Calculated properties

Ga2Sc6N in Fm-3m, ε_biax = -0.5% in the (001) plane
functional: DFT-r2SCAN
theoretical band gap Eg: 0.0 eV

InAl2P2Bi in P3m1, fixed InAl2P2Sb cell
functional: DFT-PBEsol
theoretical band gap Eg: 0.0 eV

La4Sc2O9 in Cm
functional: HSE12s
theoretical band gap Eg: 4.8 eV

TiSi3O8 in C2/m
functional: DFT (LDA)
theoretical band gap Eg: 1.7 eV